* Gd₂WO₆ (space group P2₁2₁2₁): r2SCAN meta-GGA second-order elastic constant C44 58.0 GPa, second-order elastic constant C55 59.3 GPa, second-order elastic constant C66 66.5 GPa
* Ag₂Sc₂HfS₆ (space group P-31m): r2SCAN meta-GGA second-order elastic constant C11 136 GPa, second-order elastic constant C12 46.0 GPa, second-order elastic constant C13 36.0 GPa, second-order elastic constant C33 97.2 GPa, second-order elastic constant C44 6.8 GPa, second-order elastic constant C15 -4.4 GPa
* Ba₂CoB₆O₁₂ (space group R-3): r2SCAN+U second-order elastic constant C15 4.4 GPa
* MnNbSe₄ (space group P2/m): r2SCAN+rVV10 second-order elastic constant C11 88.0 GPa, second-order elastic constant C12 24.9 GPa, second-order elastic constant C13 19.4 GPa, second-order elastic constant C22 102 GPa, second-order elastic constant C23 17.0 GPa, second-order elastic constant C33 36.7 GPa
* Ba₂VO₄ (space group P2₁/c): r2SCAN+U second-order elastic constant C44 30.1 GPa, second-order elastic constant C55 32.2 GPa, second-order elastic constant C66 36.0 GPa, second-order elastic constant C15 -14.5 GPa, second-order elastic constant C25 -3.1 GPa, second-order elastic constant C35 -1.3 GPa
* C₂₀H₂₈MgNa₂O₂₆ (space group C2/m): r2SCAN+rVV10 second-order elastic constant C46 4.8 GPa
* C₉H₁₈N₂O₄ (space group P2₁): r2SCAN+rVV10 second-order elastic constant C11 26.2 GPa, second-order elastic constant C12 10.7 GPa, second-order elastic constant C13 7.9 GPa, second-order elastic constant C22 16.4 GPa, second-order elastic constant C23 5.7 GPa, second-order elastic constant C33 14.1 GPa
* Ho2Si2O7 (space group P-1): r2SCAN meta-GGA second-order elastic constant C44 32.4 GPa, second-order elastic constant C55 60.8 GPa, second-order elastic constant C66 59.4 GPa, second-order elastic constant C14 -0.5 GPa, second-order elastic constant C15 21.1 GPa, second-order elastic constant C16 9.3 GPa
* ZrFe₄Si₂ (space group Pnnm): r2SCAN meta-GGA second-order elastic constant C11 202 GPa, second-order elastic constant C12 131 GPa, second-order elastic constant C13 118 GPa, second-order elastic constant C22 233 GPa, second-order elastic constant C23 61.2 GPa, second-order elastic constant C33 283 GPa
* YAu₂ZnGa (space group I-4m2): r2SCAN meta-GGA (remark: elastically unstable) second-order elastic constant C11 106 GPa, second-order elastic constant C12 109 GPa, second-order elastic constant C13 93.3 GPa, second-order elastic constant C33 161 GPa, second-order elastic constant C44 38.0 GPa, second-order elastic constant C66 40.5 GPa
* Zr3Co2Ge4 (space group C2/m): r2SCAN meta-GGA second-order elastic constant C44 71.8 GPa, second-order elastic constant C55 74.9 GPa, second-order elastic constant C66 98.5 GPa, second-order elastic constant C15 3.9 GPa, second-order elastic constant C25 11.7 GPa, second-order elastic constant C35 -24.1 GPa
* RbCdB3O6 (space group C2/c): r2SCAN meta-GGA second-order elastic constant C44 8.0 GPa, second-order elastic constant C55 12.6 GPa, second-order elastic constant C66 20.2 GPa, second-order elastic constant C15 -20.1 GPa, second-order elastic constant C25 -5.3 GPa, second-order elastic constant C35 1.6 GPa